Calculated properties

Calculations on Co2Ru5 (P-3m1) with r2SCAN yield a ΔH_f of 0.06 eV per atom.